Relaxed structures from a DFT study of interstitial H near the interface of HfO2 on Ge(001)

They can include metastable forms and reference structures, such as a clean host or a free molecule. Learned potentials proposed many of the starting structures, and made any amorphous part.

A periodic cell (Ge88H5Hf37O86, charge -1), relaxed in r2SCAN:
216
Lattice="11.3521 0 0 0 11.3521 0 -0.0988 -0.4446 27.7928" pbc="T T T"
Ge 0.275 2.418 0.481
Ge 5.769 7.921 0.519
Ge 11.059 8.688 0.483
Ge 2.557 0.046 0.616
Ge 5.001 3.194 0.6
Ge 3.195 4.966 0.635
Ge 8.04 5.494 0.557
Ge 8.775 11.177 0.736
Ge 9.758 6.96 1.7
Ge 7.027 9.719 1.746
Ge 4.146 1.344 1.926
Ge 1.401 4.039 1.965
Ge 6.826 4.019 2.025
Ge 4.128 6.827 1.953
Ge 1.24 9.855 1.99
Ge 10.054 1.331 2.093
Ge 11.25 5.569 3.172
Ge 5.63 11.198 3.198
Ge 8.448 2.708 3.333
Ge 2.744 8.383 3.26
Ge 8.451 8.366 3.27
Ge 2.748 2.641 3.463
Ge 5.593 5.555 3.462
Ge -0.013 11.224 3.55
Ge 7.053 1.218 4.703
Ge 9.878 4.175 4.705
Ge 1.335 6.938 4.673
Ge 4.211 9.797 4.676
Ge 4.186 4.1 4.825
Ge 7.061 6.994 4.781
Ge 9.841 9.756 4.788
Ge 1.405 1.275 4.933
Ge 5.688 2.685 6.143
Ge 2.776 5.573 6.148
Ge -0.016 8.366 6.139
Ge 5.649 8.441 6.147
Ge 11.312 2.776 6.189
Ge 8.519 5.596 6.171
Ge 2.888 11.207 6.217
Ge 8.463 11.22 6.171
Ge 4.218 7.004 7.548
Ge 4.317 1.29 7.618
Ge 9.9 1.307 7.572
Ge 7.103 4.136 7.562
Ge 1.411 4.172 7.615
Ge 9.953 6.987 7.617
Ge 1.422 9.775 7.573
Ge 7.072 9.823 7.618
Ge 0.019 -0.108 8.944
Ge 5.687 5.608 8.932
Ge 2.92 2.779 8.975
Ge 8.553 2.769 9
Ge 0.055 5.617 9.035
Ge 2.855 8.411 9.021
Ge 8.574 8.462 9.009
Ge 5.719 -0.101 9.06
Ge 1.488 1.298 10.304
Ge 7.168 1.337 10.431
Ge 4.309 4.237 10.43
Ge 10.023 4.164 10.421
Ge 7.126 7.011 10.352
Ge 1.446 7.042 10.497
Ge 4.28 9.819 10.454
Ge 10.006 9.866 10.478
Ge 0.183 2.73 11.743
Ge 8.614 5.673 11.745
Ge 2.845 -0.072 11.803
Ge 5.78 2.809 11.784
Ge 5.771 8.424 11.82
Ge 8.653 0.01 11.878
Ge 2.905 5.662 11.887
Ge 0.106 8.509 11.959
Ge 4.267 1.428 13.109
Ge 7.376 4.089 13.16
Ge 1.477 4.197 13.239
Ge 7.176 9.937 13.204
Ge 10.182 1.378 13.288
Ge 4.346 7.048 13.323
Ge 10.002 7.029 13.295
Ge 1.534 9.934 13.442
Ge 5.622 -0.03 14.423
Ge 10.961 5.129 14.439
Ge 6.09 5.702 14.351
Ge 9.32 3.284 14.501
Ge 2.814 2.676 14.633
Ge 8.45 8.417 14.648
Ge 3.358 8.866 14.685
O 7.073 7.189 14.829
Ge 0.377 0.276 14.871
O 4.382 10.28 15.239
H 6.364 0.7 15.547
O 1.626 1.504 15.495
H 0.04 5.379 15.869
O 6.081 5.181 16.082
O 3.64 2.929 16.164
O 9.075 2.839 16.259
O 2.886 8.534 16.343
O 10.926 -0.076 16.421
O 3.173 5.755 16.371
O 8.443 8.643 16.449
O 8.658 5.827 16.864
Hf 6.721 7.099 16.943
O 5.432 8.485 16.926
O 0.126 8.157 16.967
O 8.095 0.316 17.235
Hf 7.676 4.022 17.292
O 4.512 0.633 17.398
Hf 1.953 7.024 17.403
O 2.221 10.785 17.439
O 5.887 3.083 17.542
Hf 2.582 1.478 17.559
Hf 4.099 4.538 17.601
Hf 4.203 9.954 17.595
O 0.346 5.782 17.754
Hf 9.9 1.528 17.949
Hf 9.989 6.938 18.013
Hf 0.415 9.973 17.98
Hf 6.416 1.169 18.087
O 2.255 3.446 18.127
Hf 8.23 9.872 18.212
O 5.535 6.026 18.379
O 0.645 1.28 18.534
O 6.249 10.37 18.486
O 7.792 7.64 18.633
O 8.148 2.385 18.676
O 10.396 3.492 18.744
O 9.919 -0.299 18.815
O 2.809 5.778 18.88
O 1.934 8.433 18.869
O 10.086 8.735 18.996
Hf 0.812 4.375 19.149
O 7.704 4.82 19.069
O 3.121 1.279 19.611
O 4.013 9.958 19.612
O 10.14 6.041 19.848
O 4.326 3.829 19.928
O 5.936 1.056 20.011
Hf 6.734 6.465 19.96
O 0.733 10.391 19.977
O 8.005 10.189 20.271
Hf 9.015 3.976 20.361
O 5.978 8.235 20.545
Hf 1.473 0.967 20.591
H 10.823 2.313 20.724
O 0.973 2.903 20.738
Hf 2.447 9.116 20.729
Hf 5.92 10.307 20.718
O 9.916 1.922 20.779
Hf 3.353 5.462 20.819
Hf 9.947 9.9 20.76
O 1.223 5.438 20.885
Hf 4.575 2.155 21
O 7.944 5.594 21.341
O 3.284 7.381 21.378
O 5.332 5.82 21.496
Hf 10.69 6.575 21.849
O 9.322 8.271 21.824
O 0.585 8.363 21.843
O 10.38 4.421 21.85
O 7.942 3.15 21.96
O 4.151 9.618 22.028
O 1.904 10.802 22.012
O 2.994 1.694 22.174
O 10.607 10.97 22.319
O 5.303 0.429 22.364
Hf 5.101 7.84 22.407
O 2.932 4.384 22.491
O 7.989 0.455 22.619
Hf 0.884 3.979 22.568
O 5.256 3.218 22.685
Hf 6.755 4.636 22.699
O 6.668 9.342 22.738
Hf 9.344 1.81 22.819
Hf 3.516 -0.107 23.301
O 0.15 2.095 23.267
O 0.644 5.846 23.421
O 6.678 6.812 23.363
Hf 0.508 9.762 23.38
O 9.438 6.39 23.479
Hf 8.29 8.179 23.67
Hf 6.645 -0.161 23.951
Hf 3.691 3.34 24.038
O 2.381 9.704 24.164
O 4.498 7.517 24.313
O 9.273 3.371 24.424
O 10.272 8.943 24.404
O 1.648 3.712 24.606
O 2.885 1.436 24.741
O 7.106 4.712 24.658
O 4.816 10.472 24.706
O 9.507 0.922 24.75
O 7.955 9.89 24.916
O 4.537 4.798 25.01
O 0.331 -0.27 25.062
O 6.845 1.536 25.099
Hf 0.862 1.697 25.1
Hf 9.117 5.357 25.149
Hf 5.918 6.34 25.305
Hf 1.294 5.732 25.413
O 7.968 7.054 25.507
Hf 3.535 8.855 25.585
Hf 9.745 10.488 25.621
O 2.065 7.502 25.727
Hf 8.466 2.224 25.908
O 10.835 5.69 26.089
O 10.926 2.341 26.634
O 5.103 7.822 26.682
O 8.482 4.093 26.945
O 2.306 4.884 26.937
H 5.382 2.349 26.99
H 0.327 7.879 26.989
O 8.578 0.41 27.072
O 3.191 9.967 27.199
O 1.423 0.849 27.563
O 6.582 6.027 27.596
O 9.859 9.609 27.595

A periodic cell (Ge88H5Hf37O86, charge -1), relaxed in r2SCAN:
216
Lattice="11.3521 0 0 0 11.3521 0 -0.0988 -0.4446 27.7928" pbc="T T T"
Ge 0.272 2.399 0.482
Ge 5.771 7.904 0.542
Ge 11.052 8.668 0.493
Ge 2.553 0.032 0.623
Ge 4.991 3.176 0.591
Ge 3.188 4.94 0.61
Ge 8.039 5.481 0.574
Ge 8.768 11.164 0.75
Ge 9.749 6.95 1.712
Ge 7.017 9.713 1.754
Ge 4.138 1.334 1.926
Ge 4.104 6.809 1.936
Ge 1.39 4.033 1.953
Ge 6.811 4.001 2.021
Ge 1.232 9.844 1.989
Ge 10.048 1.322 2.099
Ge 11.241 5.559 3.172
Ge 5.618 11.189 3.201
Ge 8.436 2.701 3.329
Ge 2.735 8.372 3.251
Ge 8.439 8.361 3.273
Ge 5.574 5.545 3.447
Ge 2.736 2.636 3.454
Ge 11.333 11.212 3.548
Ge 7.038 1.214 4.7
Ge 9.862 4.168 4.698
Ge 1.322 6.934 4.667
Ge 4.195 9.786 4.671
Ge 4.169 4.096 4.812
Ge 7.039 6.988 4.768
Ge 9.831 9.751 4.781
Ge 1.394 1.272 4.924
Ge 5.665 2.684 6.132
Ge 2.761 5.566 6.136
Ge 5.635 8.434 6.141
Ge 11.315 8.358 6.132
Ge 11.298 2.769 6.177
Ge 8.497 5.596 6.155
Ge 2.874 11.203 6.206
Ge 8.455 11.217 6.16
Ge 7.078 4.141 7.541
Ge 4.203 6.99 7.535
Ge 4.29 1.295 7.607
Ge 9.886 1.306 7.562
Ge 1.391 4.169 7.598
Ge 9.924 6.982 7.609
Ge 1.396 9.777 7.553
Ge 7.066 9.821 7.598
Ge -0.001 -0.11 8.937
Ge 5.665 5.595 8.933
Ge 5.722 -0.084 9.02
Ge 2.889 2.783 8.97
Ge 8.532 2.782 8.969
Ge 0.023 5.601 9.014
Ge 2.821 8.397 8.982
Ge 8.553 8.465 9.005
Ge 1.44 1.316 10.303
Ge 7.103 7.008 10.345
Ge 7.159 1.362 10.403
Ge 4.283 4.222 10.435
Ge 9.988 4.163 10.41
Ge 4.266 9.823 10.358
Ge 1.407 7.031 10.46
Ge 9.986 9.872 10.477
Ge 2.857 -0.077 11.709
Ge 8.601 5.682 11.749
Ge 0.096 2.711 11.769
Ge 5.784 2.813 11.79
Ge 5.701 8.429 11.758
Ge 8.643 0.055 11.854
Ge 2.843 5.643 11.857
Ge 0.084 8.491 11.937
Ge 4.268 1.376 13.059
Ge 7.112 9.972 13.08
Ge 7.368 4.112 13.181
Ge 1.404 4.195 13.22
Ge 9.979 7.044 13.323
Ge 4.261 7.066 13.263
Ge 1.573 9.926 13.319
Ge 10.118 1.381 13.384
Ge 6.032 5.774 14.25
Ge 5.591 -0.082 14.424
Ge 2.76 2.611 14.496
Ge 10.941 5.157 14.499
Ge 8.361 8.498 14.546
Ge 9.271 3.332 14.611
O 6.948 7.308 14.736
Ge 3.297 8.845 14.692
Ge 0.397 0.147 14.797
O 4.453 10.148 15.297
O 1.671 1.371 15.391
H 6.374 0.641 15.524
H 0.074 5.423 15.911
O 3.589 2.928 16.008
O 5.941 5.326 15.981
O 3.076 5.727 16.204
O 2.688 8.574 16.318
O 8.175 8.875 16.313
O 11.057 10.874 16.284
O 8.974 3.003 16.382
O 8.61 5.96 16.713
Hf 6.741 7.216 16.858
O 0.094 7.936 17.059
O 5.167 8.25 17.19
O 8.1 0.512 17.302
O 4.499 0.648 17.359
Hf 2.6 1.534 17.447
O 5.865 3.116 17.39
Hf 7.596 4.246 17.431
Hf 4.214 4.603 17.364
Hf 1.989 6.913 17.419
Hf 4.149 9.946 17.646
O 2.205 10.854 17.558
O 0.447 5.612 17.935
Hf 0.446 9.808 17.922
Hf 6.352 1.244 18.064
Hf 9.749 1.714 18.081
O 0.565 1.849 18.106
Hf 8.267 9.964 18.149
O 2.619 3.488 18.164
Hf 9.988 6.827 18.156
O 5.988 5.717 18.296
O 6.253 10.378 18.372
O 7.813 7.761 18.565
O 3.299 5.951 18.738
O 9.995 -0.187 18.764
O 7.966 2.617 18.811
O 10.261 3.573 18.877
O 1.969 8.419 18.859
O 10.059 8.817 18.907
Hf 0.859 3.925 19.01
O 8.304 5.203 19.027
O 3.09 1.306 19.593
O 4.035 9.979 19.667
Hf 6.878 6.504 19.936
O 0.758 10.436 19.932
O 5.931 0.999 19.997
O 4.555 3.755 20.022
O 10.313 6.395 20.047
O 8.016 10.238 20.213
Hf 9.013 3.979 20.497
O 6.018 8.213 20.528
O 1.436 5.053 20.63
Hf 1.596 0.837 20.72
H 10.744 2.117 20.728
Hf 3.458 5.361 20.68
Hf 2.475 9.018 20.748
Hf 9.95 9.977 20.715
Hf 5.938 10.276 20.713
O 9.78 1.868 20.759
O 0.826 2.649 20.758
Hf 4.602 2.084 21.024
O 7.919 5.54 21.375
O 3.292 7.279 21.36
O 5.395 5.811 21.454
O 10.449 4.457 21.831
O 0.668 8.355 21.885
O 9.362 8.381 21.878
Hf 10.723 6.672 21.957
O 7.944 3.13 22.074
O 4.162 9.536 22.059
O 1.958 10.682 22.061
O 2.986 1.586 22.175
O 10.684 -0.343 22.283
O 5.324 0.358 22.367
Hf 5.109 7.767 22.393
Hf 0.955 3.933 22.481
O 3.008 4.303 22.456
O 8.022 0.383 22.623
Hf 6.703 4.603 22.738
O 6.686 9.303 22.742
O 5.278 3.115 22.752
Hf 9.35 1.763 22.852
O 0.145 2.094 23.282
O 0.764 5.829 23.33
Hf 3.55 -0.173 23.354
O 6.69 6.779 23.378
Hf 0.519 9.772 23.405
O 9.427 6.397 23.5
Hf 8.281 8.186 23.689
Hf 6.668 -0.189 23.962
Hf 3.712 3.33 24.06
O 2.375 9.698 24.243
O 4.525 7.518 24.318
O 10.287 8.94 24.42
O 9.29 3.351 24.456
O 1.664 3.691 24.56
O 2.9 1.411 24.745
O 7.11 4.69 24.687
O 4.849 10.439 24.739
O 9.492 0.893 24.765
O 7.961 9.868 24.946
O 4.55 4.815 24.991
O 0.326 -0.261 25.066
O 6.857 1.515 25.095
Hf 0.879 1.706 25.104
Hf 9.117 5.335 25.163
Hf 5.938 6.342 25.326
Hf 1.336 5.697 25.369
O 7.973 7.043 25.53
Hf 3.552 8.818 25.62
Hf 9.755 10.474 25.649
O 2.101 7.452 25.754
Hf 8.469 2.214 25.924
O 10.874 5.665 26.025
O 10.926 2.327 26.634
O 5.121 7.811 26.699
O 2.315 4.798 26.887
H 5.368 2.331 26.979
O 8.501 4.09 26.96
H 0.299 7.843 26.991
O 8.579 0.398 27.085
O 3.207 9.942 27.225
O 1.423 0.834 27.561
O 6.583 6.013 27.61
O 9.855 9.595 27.611

A periodic cell (Ge88H5Hf37O86, charge +1), relaxed in r2SCAN:
216
Lattice="11.3521 0 0 0 11.3521 0 -0.0988 -0.4446 27.7928" pbc="T T T"
Ge 0.325 2.46 0.479
Ge 5.819 7.97 0.516
Ge 11.123 8.739 0.486
Ge 2.619 0.081 0.622
Ge 5.081 3.257 0.636
Ge 3.242 5.023 0.64
Ge 8.103 5.537 0.564
Ge 8.821 11.222 0.747
Ge 9.824 7.009 1.698
Ge 7.079 9.767 1.747
Ge 4.204 1.389 1.928
Ge 1.45 4.082 1.966
Ge 4.18 6.893 1.957
Ge 1.302 9.908 2.005
Ge 10.103 1.386 2.093
Ge 6.902 4.084 2.055
Ge 11.298 5.604 3.179
Ge 5.677 11.239 3.202
Ge 2.788 8.426 3.288
Ge 8.497 8.403 3.27
Ge 8.502 2.747 3.359
Ge 2.792 2.677 3.46
Ge 5.634 5.605 3.475
Ge 0.029 11.273 3.552
Ge 7.096 1.258 4.707
Ge 9.933 4.221 4.723
Ge 1.377 6.976 4.679
Ge 4.264 9.85 4.693
Ge 4.224 4.136 4.82
Ge 7.107 7.04 4.786
Ge 9.885 9.8 4.782
Ge 1.449 1.322 4.934
Ge 5.711 2.711 6.146
Ge 0.006 8.391 6.143
Ge -0.007 2.802 6.205
Ge 2.805 5.596 6.151
Ge 8.542 5.624 6.182
Ge 5.682 8.465 6.163
Ge 2.908 11.236 6.231
Ge 8.492 11.242 6.177
Ge 4.242 7.025 7.548
Ge 4.34 1.323 7.623
Ge 9.925 1.333 7.571
Ge 1.443 4.204 7.622
Ge 7.126 4.157 7.558
Ge 9.974 7.016 7.619
Ge 1.444 9.796 7.572
Ge 7.106 9.85 7.623
Ge 0.021 -0.109 8.948
Ge 5.687 5.603 8.934
Ge 2.916 2.779 8.993
Ge 8.558 2.776 9.001
Ge 0.055 5.627 9.04
Ge 2.861 8.417 9.019
Ge 8.573 8.461 9.024
Ge 5.73 -0.091 9.061
Ge 1.483 1.297 10.308
Ge 7.121 7.007 10.348
Ge 7.177 1.346 10.427
Ge 4.31 4.24 10.434
Ge 10.02 4.176 10.415
Ge 4.288 9.824 10.439
Ge 1.448 7.053 10.492
Ge 10.007 9.871 10.48
Ge 0.151 2.714 11.742
Ge 2.835 -0.089 11.793
Ge 5.76 2.788 11.788
Ge 8.584 5.652 11.753
Ge 5.742 8.395 11.814
Ge 8.631 -0.009 11.886
Ge 2.866 5.632 11.891
Ge 0.073 8.48 11.97
Ge 4.254 1.401 13.105
Ge 7.346 4.075 13.16
Ge 1.438 4.173 13.246
Ge 7.154 9.898 13.185
Ge 10.16 1.361 13.282
Ge 4.316 7.018 13.309
Ge 9.977 6.999 13.307
Ge 1.519 9.912 13.412
Ge 5.585 -0.091 14.417
Ge 6.022 5.648 14.365
Ge 9.281 3.253 14.506
Ge 10.922 5.095 14.468
Ge 2.766 2.623 14.618
Ge 8.369 8.34 14.634
Ge 3.303 8.807 14.679
O 7.003 7.139 14.813
Ge 0.334 0.218 14.86
O 4.322 10.227 15.185
O 1.586 1.444 15.448
H 6.35 0.615 15.539
H -0.012 5.335 15.904
O 3.598 2.897 16.13
O 6.013 5.148 16.087
O 9.032 2.818 16.248
O 2.835 8.504 16.33
O 10.895 -0.132 16.399
O 3.137 5.734 16.357
O 8.407 8.63 16.401
O 8.61 5.806 16.85
O 5.391 8.466 16.891
Hf 6.669 7.069 16.951
O 0.09 8.122 16.967
O 8.069 0.297 17.225
Hf 7.64 3.996 17.315
O 4.487 0.594 17.361
Hf 1.916 6.992 17.406
O 2.194 10.757 17.427
O 5.848 3.057 17.536
Hf 2.551 1.446 17.56
Hf 4.067 4.515 17.591
Hf 4.169 9.926 17.6
O 0.311 5.748 17.745
Hf 9.87 1.515 17.958
Hf 9.954 6.912 18.018
Hf 0.39 9.94 17.983
Hf 6.383 1.138 18.076
O 2.233 3.424 18.103
Hf 8.207 9.852 18.203
O 5.513 6.008 18.382
O 0.619 1.266 18.511
O 6.222 10.341 18.471
O 7.761 7.628 18.611
O 8.115 2.367 18.665
O 10.367 3.481 18.742
O 9.898 11.037 18.804
O 2.784 5.752 18.87
O 1.908 8.415 18.863
O 10.053 8.72 18.988
Hf 0.799 4.346 19.146
O 7.688 4.808 19.08
O 3.101 1.261 19.586
O 3.992 9.935 19.607
O 4.304 3.816 19.914
O 10.119 6.036 19.852
O 5.908 1.032 19.996
Hf 6.72 6.451 19.972
O 0.711 10.378 19.974
O 7.981 10.188 20.255
Hf 9.008 3.975 20.378
O 5.973 8.222 20.55
Hf 1.464 0.949 20.594
H 10.808 2.296 20.712
O 0.957 2.886 20.731
Hf 2.428 9.094 20.731
Hf 5.9 10.293 20.715
O 9.898 1.914 20.771
Hf 3.343 5.449 20.813
Hf 9.922 9.909 20.758
O 1.212 5.424 20.879
Hf 4.563 2.147 20.993
O 7.931 5.586 21.351
O 3.279 7.366 21.373
O 5.324 5.806 21.497
Hf 10.691 6.578 21.849
O 9.321 8.278 21.82
O 10.375 4.42 21.853
O 0.594 8.349 21.855
O 7.941 3.143 21.976
O 4.143 9.606 22.025
O 1.898 10.783 22.007
O 2.98 1.669 22.145
O 10.607 10.971 22.314
O 5.301 0.42 22.357
Hf 5.092 7.829 22.411
O 2.928 4.367 22.482
O 7.998 0.441 22.622
Hf 0.88 3.977 22.567
O 5.25 3.204 22.678
Hf 6.748 4.624 22.713
O 6.661 9.335 22.743
Hf 9.346 1.801 22.818
Hf 3.513 -0.115 23.293
O 0.153 2.093 23.258
O 0.645 5.843 23.426
O 6.674 6.805 23.368
Hf 0.505 9.76 23.381
O 9.442 6.403 23.476
Hf 8.288 8.188 23.671
Hf 6.642 -0.162 23.947
Hf 3.694 3.344 24.039
O 2.378 9.707 24.174
O 4.499 7.521 24.325
O 9.294 3.383 24.431
O 10.266 8.952 24.406
O 1.653 3.718 24.611
O 2.889 1.44 24.725
O 7.124 4.711 24.673
O 4.813 10.474 24.705
O 9.515 0.938 24.761
O 7.954 9.9 24.924
O 4.555 4.8 24.999
O 0.334 -0.265 25.067
O 6.85 1.544 25.091
Hf 0.869 1.703 25.086
Hf 9.136 5.37 25.145
Hf 5.932 6.348 25.303
Hf 1.302 5.743 25.413
O 7.974 7.061 25.508
Hf 3.545 8.866 25.585
Hf 9.748 10.501 25.62
O 2.07 7.512 25.745
Hf 8.461 2.246 25.899
O 10.849 5.717 26.104
O 10.967 2.362 26.643
O 5.133 7.837 26.686
O 2.346 4.901 26.943
H 5.481 2.405 27.033
O 8.508 4.116 26.962
H 0.408 7.939 26.996
O 8.593 0.437 27.084
O 3.229 9.977 27.217
O 1.473 0.88 27.592
O 6.63 6.064 27.637
O 9.906 9.649 27.619

A periodic cell (Ge88H5Hf37O86, charge +1), relaxed in r2SCAN:
216
Lattice="11.3521 0 0 0 11.3521 0 -0.0988 -0.4446 27.7928" pbc="T T T"
Ge 0.384 2.443 0.505
Ge 8.22 5.506 0.529
Ge 5.925 7.921 0.489
Ge 11.158 8.739 0.495
Ge 2.682 0.056 0.6
Ge 5.162 3.221 0.648
Ge 3.348 4.988 0.6
Ge 8.838 11.269 0.695
Ge 9.862 7.011 1.703
Ge 7.116 9.776 1.712
Ge 4.235 1.373 1.928
Ge 1.501 4.11 1.923
Ge 4.235 6.885 1.915
Ge 6.977 4.088 2.034
Ge 1.346 9.906 1.992
Ge 10.122 1.387 2.087
Ge 11.328 5.601 3.169
Ge 5.697 11.22 3.194
Ge 2.821 8.409 3.263
Ge 8.513 8.412 3.254
Ge 2.811 2.687 3.434
Ge 8.524 2.741 3.364
Ge 5.667 5.596 3.446
Ge 0.043 11.259 3.531
Ge 7.096 1.258 4.699
Ge 9.942 4.226 4.717
Ge 1.389 6.98 4.667
Ge 4.267 9.844 4.683
Ge 4.236 4.143 4.797
Ge 7.104 7.053 4.767
Ge 9.889 9.803 4.771
Ge 1.444 1.334 4.906
Ge 5.694 2.708 6.135
Ge 2.8 5.592 6.136
Ge -0.007 8.387 6.13
Ge -0.019 2.799 6.197
Ge 8.525 5.631 6.163
Ge 5.666 8.459 6.162
Ge 2.889 11.237 6.207
Ge 8.485 11.243 6.167
Ge 7.093 4.17 7.542
Ge 4.21 7.026 7.549
Ge 4.3 1.332 7.61
Ge 9.893 1.344 7.57
Ge 1.416 4.213 7.606
Ge 9.938 7.025 7.608
Ge 1.408 9.81 7.556
Ge 7.081 9.863 7.609
Ge -0.022 -0.104 8.946
Ge 5.638 5.593 8.937
Ge 5.69 -0.079 9.041
Ge 2.859 2.779 8.987
Ge 8.509 2.792 8.992
Ge -0.001 5.618 9.023
Ge 2.798 8.416 9.006
Ge 8.528 8.472 9.017
Ge 1.4 1.33 10.317
Ge 7.055 7.026 10.333
Ge 7.112 1.374 10.42
Ge 4.241 4.228 10.44
Ge 9.955 4.189 10.423
Ge 4.217 9.849 10.397
Ge 1.361 7.051 10.476
Ge 9.949 9.889 10.48
Ge 8.515 5.681 11.746
Ge 2.774 -0.061 11.759
Ge 0.041 2.712 11.786
Ge 5.681 2.783 11.818
Ge 5.631 8.405 11.771
Ge 8.57 0.032 11.871
Ge 2.747 5.604 11.871
Ge -0.012 8.476 11.973
Ge 4.153 1.397 13.147
Ge 7.047 9.935 13.093
Ge 7.246 4.136 13.151
Ge 4.175 7.023 13.247
Ge 1.323 4.176 13.282
Ge 9.87 7.02 13.346
Ge 10.041 1.381 13.362
Ge 1.447 9.948 13.351
Ge 5.872 5.698 14.326
Ge 5.489 -0.132 14.422
Ge 9.124 3.324 14.545
Ge 10.817 5.121 14.523
Ge 8.183 8.388 14.575
Ge 3.171 8.795 14.642
Ge 2.624 2.59 14.652
O 6.739 7.271 14.756
Ge 0.24 0.155 14.871
O 4.362 10.062 15.248
H 6.269 0.565 15.537
O 1.499 1.371 15.454
O 5.8 5.25 16.044
H 11.235 5.351 15.967
O 3.442 2.908 16.167
O 8.758 2.992 16.299
O 2.565 8.552 16.257
O 8.043 8.788 16.314
O 10.77 11.012 16.339
O 2.947 5.741 16.36
O 8.405 5.939 16.693
Hf 6.544 7.16 16.906
O 11.283 8.099 17.064
O 7.917 0.44 17.18
O 4.947 8.154 17.235
O 4.308 0.611 17.345
Hf 7.433 4.236 17.431
Hf 1.776 7.02 17.433
O 5.716 3.083 17.5
Hf 3.893 4.489 17.55
O 2.028 10.783 17.518
Hf 3.97 9.886 17.579
Hf 2.438 1.439 17.677
O 0.195 5.737 17.781
Hf 9.533 1.609 17.86
Hf 6.176 1.173 17.983
O 0.317 1.395 18.073
O 2.063 3.451 18.137
Hf 9.802 6.951 18.115
Hf 0.201 9.941 18.072
Hf 8.109 9.91 18.171
O 6.069 10.33 18.272
O 5.828 5.682 18.384
O 7.682 7.693 18.561
O 9.71 -0.168 18.776
H 0.271 2.086 18.758
O 7.957 2.5 18.811
O 10.39 3.38 18.908
O 2.752 5.804 18.878
O 1.777 8.484 18.902
O 9.845 8.878 18.925
O 8.267 5.082 19.016
Hf 0.727 4.454 19.282
O 3.922 9.948 19.587
O 2.709 1.208 19.719
O 4.18 3.801 19.811
O 5.662 1.01 19.883
Hf 6.82 6.4 19.981
O 10.291 6.398 19.954
O 0.482 10.529 20.075
O 7.759 10.281 20.16
Hf 8.986 3.771 20.458
O 6.019 8.164 20.53
Hf 5.744 10.263 20.594
Hf 4.284 2.108 20.827
O 1.157 2.985 20.751
Hf 3.363 5.467 20.814
Hf 2.416 9.118 20.76
O 10.202 1.442 20.917
Hf 9.677 10.395 20.896
O 1.241 5.554 20.98
Hf 0.995 0.972 21.172
O 7.821 5.272 21.338
O 3.361 7.394 21.287
O 5.338 5.761 21.462
O 10.43 4.388 21.697
Hf 10.863 6.727 21.834
O 9.503 8.55 21.858
O 0.867 8.272 22.006
O 4.215 9.56 22.021
O 8.048 2.913 22.097
O 2.019 10.742 22.083
O 5.431 0.327 22.293
O 3.035 1.675 22.357
Hf 5.164 7.758 22.397
O 8.4 0.023 22.461
O 5.228 3.067 22.493
O 2.939 4.388 22.483
O 10.911 10.986 22.493
Hf 0.89 3.996 22.564
Hf 9.51 1.638 22.827
Hf 6.694 4.429 22.79
O 6.737 9.212 22.787
O 0.378 1.969 23.104
Hf 3.661 -0.155 23.338
O 9.49 6.434 23.326
O 6.768 6.696 23.321
O 0.629 5.805 23.521
Hf 0.668 9.655 23.496
Hf 8.393 8.2 23.625
Hf 6.784 -0.255 23.803
Hf 3.707 3.218 23.921
O 2.57 9.666 24.221
O 4.605 7.458 24.324
O 9.705 3.408 24.419
O 10.395 8.877 24.482
O 1.684 3.644 24.591
O 4.892 4.671 24.641
O 7.332 1.53 24.691
O 7.411 4.61 24.668
O 5.023 10.496 24.714
O 9.906 0.952 24.784
O 2.93 1.363 24.811
O 8.103 9.909 24.893
Hf 9.349 5.397 25.024
Hf 0.899 1.615 25.096
O 0.525 -0.398 25.203
Hf 6.111 6.281 25.243
Hf 1.397 5.687 25.432
O 8.108 7.029 25.448
Hf 3.672 8.781 25.623
Hf 9.881 10.458 25.642
Hf 8.741 2.312 25.821
O 2.182 7.46 25.772
O 10.971 5.707 26.177
O 5.28 7.775 26.644
O 11.032 2.35 26.67
O 2.643 4.808 26.799
O 8.672 4.104 26.944
O 8.67 0.465 27.009
H 5.539 2.385 27.03
H 0.412 7.937 26.991
O 3.342 9.936 27.234
O 1.526 0.867 27.598
O 6.742 6.02 27.599
O 9.943 9.657 27.633
